DFT results

According to r²SCAN molecular dynamics, the recoil ejection of S from the surface of monolayer WS2 (kick 25° from the outward normal at a random open azimuth to the S atom, which has 3 S-W bonds to the surface and is outermost, 1.39 nm² cell at 0 K, one trajectory after a recoil of 6.614 eV) has a restoring force on the sulfur atom at t = 10.34 fs of 4.30 eV/Å, a restoring force on the sulfur atom at t = 21.75 fs of 3.74 eV/Å, a restoring force on the sulfur atom at t = 43.32 fs of 1.53 eV/Å, a restoring force on the sulfur atom at t = 77.3 fs of 0.22 eV/Å, a restoring force on the sulfur atom at t = 124.01 fs of 0.10 eV/Å and a restoring force on the sulfur atom at t = 174.97 fs of 0.11 eV/Å.